Calculated properties

According to r2SCAN+rVV10, LaIn<sub>2</sub>Bi (space group P4/mmm) has a width of hyperbolic range of 0.00 eV and a mean interband ε2 from 800 to 2500 nm of 44.

According to DFT-r2SCAN, Sc<sub>2</sub>ZrPdCu<sub>2</sub>Al<sub>3</sub> (space group Amm2) has a width of hyperbolic range of 0.00 eV and a mean interband ε2 from 800 to 2500 nm of 34.

At the DFT-r2SCAN level, Ba3Pt7Ag2 (space group R-3m) shows a width of hyperbolic range of 0.00 eV and a mean interband ε2 from 800 to 2500 nm of 22.

At the DFT-r2SCAN level, ScPt (space group Cmcm) shows a width of hyperbolic range of 0.00 eV and a mean interband ε2 from 800 to 2500 nm of 36.

According to DFT-r2SCAN, TiCuGa (space group Imma) has a width of hyperbolic range of 0.00 eV and a mean interband ε2 from 800 to 2500 nm of 36.

According to DFT-r2SCAN, Y<sub>2</sub>Pd<sub>5</sub>Ge<sub>2</sub> (space group P4/mmm) has a width of hyperbolic range of 0.00 eV and a mean interband ε2 from 800 to 2500 nm of 39.

According to DFT-r2SCAN, Co<sub>3</sub>Ni<sub>4</sub> (space group I4/mmm) has a width of hyperbolic range of 0.00 eV and a mean interband ε2 from 800 to 2500 nm of 40.

According to DFT-r2SCAN, ordered LaMg<sub>0.25</sub>Zn<sub>0.75</sub> (space group Pmmm) has a width of hyperbolic range of 0.00 eV and a mean interband ε2 from 800 to 2500 nm of 31.

According to DFT-r2SCAN, ordered ZnIn<sub>0.5</sub>Ga<sub>0.5</sub> (space group Cmcm) has a width of hyperbolic range of 0.00 eV and a mean interband ε2 from 800 to 2500 nm of 73.

According to DFT-r2SCAN, LaNiAl3 (space group I4mm) has a width of hyperbolic range of 0.00 eV and a mean interband ε2 from 800 to 2500 nm of 31.

According to DFT-r2SCAN, CuMnSe<sub>2</sub> (space group P-4m2) has a width of hyperbolic range of 0.00 eV and a mean interband ε2 from 800 to 2500 nm of 5.6.

At the DFT-r2SCAN level, YNiPd2Ga4 (space group R-3m) shows a width of hyperbolic range of 0.00 eV and a mean interband ε2 from 800 to 2500 nm of 32.